| formula | system | theory | result |
|---|---|---|---|
| the first transition state in the aqueous cleavage of the Si-N bond of Si(OPO(OH)2)(OH)2-NHSiH3 (a cluster model of nitride in phosphoric acid) by F⁻ | 3 further explicit waters, etchant at 1 mol/L, associative path; at this point: Si-F forms and H transfer | ωB97M-V/SMD//B3LYP-D4 | Si–N(leaving group) Wiberg bond index 0.79; q_IAO(central Si) 1.87 e; leaving N atom charge (IAO) -1.19 e; Wiberg bond index of the forming Si–F bond 0.20 |
| second transition structure in the reaction where the H2F3⁻ anion cleaves the Si–N bond of Si(NH2)2F–NHSiH3 (a molecular model of silicon nitride) in water | 3 further explicit waters, etchant at 1 mol/L, associative path; at this point: H transfer | ωB97M-V/SMD//B3LYP-D4 | Si–N(leaving group) Wiberg bond index 0.80; q_IAO(central Si) 1.88 e; leaving N atom charge (IAO) -1.19 e |
| second intermediate in the aqueous cleavage of the Si-N bond of SiF3-NH2 (a cluster model of silicon nitride) by HF with H3O⁺ | 3 further explicit waters, etchant at 1 mol/L, its parts already together, associative path; at this point: adduct | ωB97M-V/SMD//B3LYP-D4 | Si–N(leaving group) Wiberg bond index 0.46; q_IAO(central Si) 2.00 e; leaving N atom charge (IAO) -0.77 e; Si-O Wiberg bond order (new bond) 0.39 |
| third transition state in the aqueous cleavage of the Si-N bond of Si(NH2)3-NH2 (a cluster model of silicon nitride) by water (helped by acetic acid) | 3 further explicit waters, etchant at 1 mol/L, associative path; at this point: H transfer | ωB97M-V/SMD//B3LYP-D4 | Si–N(leaving group) Wiberg bond index 0.76; q_IAO(central Si) 1.74 e; leaving N atom charge (IAO) -1.00 e |